Q: What does BLYP give for NaKTe(001) surface (No. 62) (14.1 Å film)?
A: The surface energy is 0.25 J/m².

Task: estimate the WC result for Pd$_{2}$SrAs$_{2}$(100) surface (No. 129) (4.5 Å film) (remark: doubtful: it includes the strain energy of another functional's geometry).
Answer: surface energy 0.92 J/m²